r2SCAN+rVV10 run on layered hexagonal AlN co-doped with 4.17 cat% Ga and 4.17 cat% Y, held flat, stress-free, one quasi-random Al44Ga2Y2N48 cell finished: effective coordination number of N = 4.5, mean bond length of N = 1.957 Å